DFT (r2SCAN) predicts that BaLaScHfO6 (R3) (remark: doubtful: the cell and its end members may not have kept one structure) has an energy of mixing from BaLa2HfO6 and BaSc2HfO6 in the R3 structure of -12.90 meV/atom.